## third intermediate in the aqueous cleavage of the Ge-N bond of Ge(OH)3-NHGeH3 (a cluster model of germanium oxynitride) by OH⁻, 3 further explicit waters, etchant at 1 mol/L, associative path; at this point: adduct
B3LYP-D4/C-PCM results
Ge-N distance (bond to the leaving group): 2.132 Å